Calculated properties

- TlCuI₂ [I4̄m2, No. 119]: r²SCAN+rVV10 maximum eigenvalue of the hole effective-mass tensor 2.00 m₀, separation ΔE between the top valence band and the next lower band at the hole band edge 0.00 eV, minimum interband spacing to the next-higher band over near-edge electron states 0.56 eV, minimum energy spacing between the highest and second-highest valence bands near the band edge 0.00 eV
- Sr₃Sn₂N₂ [P2₁/m, No. 11]: r²SCAN, from the Fermi surface mean plasma frequency 2.51 eV
- Sn₃SbP₄ [Pm3̄m, No. 221]: r2SCAN cell volume per atom 21.5 Å³/atom
- LiMgHgIn [F4̄3m, No. 216]: r2SCAN density 7.21 g/cm3, energy above the lowest-energy combination of other phases 92 meV atom⁻¹, cohesion energy 1.75 eV atom⁻¹, DOS at the Fermi level 0.21 per eV per atom